2H-WS<sub>2</sub>, interstitial ruthenium atom, in the growth that favours it most
functional: r²SCAN+rVV10 with HSE06 band edges
formation energy with Fermi level at valence band top (charge +2): 2.70 eV
formation energy with Fermi level at valence band top (charge +1): 2.89 eV
formation energy with Fermi level at valence band top (charge 0): 3.28 eV
formation energy with Fermi level at valence band top (charge -1): 4.10 eV
formation energy with Fermi level at valence band top (charge -2): 5.38 eV

wolframite-type ScNbO<sub>4</sub>, oxygen-site nitrogen, site 4g at 0.28 0.39 0.06, in the growth that favours it most
functional: r²SCAN with HSE06 band edges
remark: further charges may be stable
formation energy with Fermi level at valence band top (charge +3): -2.76 eV
formation energy with Fermi level at valence band top (charge +2): -0.75 eV
formation energy with Fermi level at valence band top (charge +1): 0.93 eV
formation energy with Fermi level at valence band top (charge 0): 2.74 eV
formation energy with Fermi level at valence band top (charge -1): 4.81 eV

Cd<sub>3</sub>Se<sub>2</sub>S (13-3) (Cc, monoclinic), Cd<sub>3</sub>Se<sub>2</sub>S termination above Cd<sub>3</sub>Se<sub>2</sub>S, from the bulk band edges
functional: r²SCAN+rVV10
ionization energy: 6.08 eV

C<sub>5</sub>H<sub>8</sub>NO<sub>8</sub>PSr<sub>2</sub> (P-1, triclinic)
functional: r²SCAN+rVV10
calculated layer band gap: 4.94 eV
calculated layer least direct gap: 4.95 eV

In2Te2Se (Cc), In vacancy, site 4a at 0 0.09 0, in the growth that favours it most
functional: r²SCAN+rVV10 with HSE06 band edges
formation energy with Fermi level in mid gap: 1.45 eV

YAlS<sub>3</sub> (100) (Pnma, orthorhombic), 2 S termination above Y, from the bulk band edges
functional: HSE
ionization energy: 6.70 eV

LaNiGa<sub>2</sub> (131) (Cmmm, orthorhombic), Ni termination above Ga
functional: r²SCAN
tensile surface stress averaged over directions: 0.5 N/m

Sr2DyNbO6 (P21/c), Nb vacancy
functional: r²SCAN with HSE06 band edges
zero phonon line (hole capture at charge -2): 2.52 eV
relaxation energy (hole capture at charge -2): 1.60 eV
mean phonon energy (hole capture at charge -2): 18 meV
lower bound on the Huang Rhys factor (hole capture at charge -2): 87.0
classical barrier to nonradiative capture (hole capture at charge -2): 0.13 eV
emission peak if radiative (hole capture at charge -2): 0.92 eV